{"compound": "NaCeAuSe₃", "space_group": "P2₁/m", "method": "r2SCAN+rVV10", "ΔH_f [eV atom⁻¹]": -1.26}
{"compound": "Co(OH)₂", "space_group": "C2/m", "method": "r2SCAN+U+rVV10", "ΔH_f [eV atom⁻¹]": -1.15, "measured": "Co(OH)2 (P-3m1): formation enthalpy -1.119 eV/atom (298 K, pink form)"}
{"compound": "CaPdIrO6", "space_group": "P-31c", "method": "r²SCAN", "ΔH_f [eV atom⁻¹]": -1.26}
{"compound": "Y₄AuTe₃", "space_group": "Cmmm", "method": "r2SCAN+rVV10", "ΔH_f [eV atom⁻¹]": -1.41}
{"compound": "C8H7IO", "space_group": "Cc", "method": "r2SCAN+rVV10", "ΔH_f [eV atom⁻¹]": -0.10}
{"compound": "NiNCl₂", "space_group": "C2/m", "method": "r2SCAN+U+rVV10", "ΔH_f [eV atom⁻¹]": -0.77}
{"compound": "La2AuTe4", "space_group": "P21/m", "method": "r2SCAN+rVV10", "ΔH_f [eV atom⁻¹]": -1.31}
{"compound": "ScPd₂Au₆", "space_group": "C2/m", "method": "r²SCAN", "ΔH_f [eV atom⁻¹]": -0.40}